Calculated properties

Formula & Symmetry & Functional & Result \\
\hline
zinc selenite & #14 & r2SCAN & average phonon frequency of the Zn atoms 173 cm^-1; average phonon frequency of the Se atoms 257 cm^-1; average phonon frequency of the O atoms 436 cm^-1 \\
ZrRuP & Pnma & r2SCAN & average phonon frequency of the Zr atoms 170 cm^-1; average phonon frequency of the Ru atoms 169 cm^-1; average phonon frequency of the P atoms 314 cm^-1 \\
ScGeMoO6 & #102 & r2SCAN+U & average phonon frequency of the Sc atoms 281 cm^-1; average phonon frequency of the Ge atoms 260 cm^-1; average phonon frequency of the Mo atoms 255 cm^-1; average phonon frequency of the O atoms 466 cm^-1 \\
CoSrOSe & #186 & r2SCAN & average phonon frequency of the Sr atoms 130 cm^-1; average phonon frequency of the Co atoms 185 cm^-1; average phonon frequency of the O atoms 380 cm^-1; average phonon frequency of the Se atoms 145 cm^-1 \\
Sn2BaS5 & #56 & r2SCAN+rVV10 & average phonon frequency of the Ba atoms 78 cm^-1; average phonon frequency of the Sn atoms 141 cm^-1; average phonon frequency of the S atoms 231 cm^-1 \\
Cu9SbAs2S12 & I-42m & r2SCAN & DOS-weighted average phonon frequency ωav 193 cm^-1; Debye temperature from the first moment of the phonon density of states 370 K; widest gap in the phonon density of states 69 cm^-1; vibrational energy at 0 K 35.9 meV atom⁻¹; isochoric specific heat capacity (298 K) 0.447 J/(g K) \\
LiH2AsO4 & Pna21 & r2SCAN & average phonon frequency of the Li atoms 405 cm^-1; average phonon frequency of the H atoms 1563 cm^-1; average phonon frequency of the As atoms 313 cm^-1; average phonon frequency of the O atoms 458 cm^-1 \\
KFeBr3 & Pnma & r2SCAN+U+rVV10 & average phonon frequency of the K atoms 107 cm^-1; average phonon frequency of the Fe atoms 145 cm^-1; average phonon frequency of the Br atoms 104 cm^-1 \\
Cu3ErBa2O6 & #123 & r2SCAN & average phonon frequency of the Ba atoms 102 cm^-1; average phonon frequency of the Er atoms 121 cm^-1; average phonon frequency of the Cu atoms 206 cm^-1; average phonon frequency of the O atoms 369 cm^-1 \\
SnCdCuAgSe4 & #82 & r2SCAN+rVV10 & average phonon frequency of the Ag atoms 77 cm^-1; average phonon frequency of the Cu atoms 115 cm^-1; average phonon frequency of the Cd atoms 98 cm^-1; average phonon frequency of the Sn atoms 135 cm^-1; average phonon frequency of the Se atoms 149 cm^-1 \\
YAsSe & Pnma & r2SCAN & DOS-weighted average phonon frequency ωav 147 cm^-1; Debye temperature from the first moment of the phonon density of states 281 K; widest gap in the phonon density of states 0 cm^-1; vibrational energy at 0 K 27.3 meV atom⁻¹; isochoric specific heat capacity (298 K) 0.295 J/(g K) \\
X1-neodymium monosilicate & - & r2SCAN & average phonon frequency of the Nd atoms 143 cm^-1; average phonon frequency of the Si atoms 592 cm^-1; average phonon frequency of the O atoms 450 cm^-1 \\
RuScBa2O6 & #225 & r2SCAN & average phonon frequency of the Ba atoms 111 cm^-1; average phonon frequency of the Sc atoms 270 cm^-1; average phonon frequency of the Ru atoms 268 cm^-1; average phonon frequency of the O atoms 389 cm^-1 \\
In2ZnTe2Se2 & #1 & r2SCAN+rVV10 & average phonon frequency of the Zn atoms 138 cm^-1; average phonon frequency of the In atoms 121 cm^-1; average phonon frequency of the Te atoms 108 cm^-1; average phonon frequency of the Se atoms 142 cm^-1 \\
PtSbS & #198 & r2SCAN & average phonon frequency of the Pt atoms 102 cm^-1; average phonon frequency of the Sb atoms 148 cm^-1; average phonon frequency of the S atoms 225 cm^-1 \\
AgCuK4As2 & #12 & r2SCAN+rVV10 & average phonon frequency of the K atoms 108 cm^-1; average phonon frequency of the Cu atoms 127 cm^-1; average phonon frequency of the Ag atoms 91 cm^-1; average phonon frequency of the As atoms 134 cm^-1 \\